When a (010)-oriented film of TiNi$_5$ (t ≈ 10 Å, outermost Ni atoms replaced with Pd) is calculated with optB86b-vdW, the E$_{vac}$ − E$_F$ is 4.91 eV.

We ran DFT-PBEsol on Y$_2$CuGa(110) in Fm$\bar{3}$m (9.9 Å thick layer) and found that its E$_{vac}$ − E$_F$ is 3.47 eV.